compound, system, functional, remark, C_Q (e²qQ/h) of ¹⁷O [MHz]
"In-Ga-Zn oxide (amorphous, 2:1:3 metal atomic ratio)", "O atom (bonded to 3 In, 1 Ga and 1 Zn; to 2 In and 1 Ga without the defect; 3.88 Å from the defect) at an O vacancy (charge +2; the missing O was bonded to 3 In and 1 Zn; nearest metals In at 2.1 Å, In at 2.4 Å, In at 2.7 Å, Zn at 2.8 Å and Zn at 3.4 Å)", LAK on r2SCAN geometries, such values missed their lab check; a learned potential made the glass; includes a lasting rearrangement of the glass, -1.93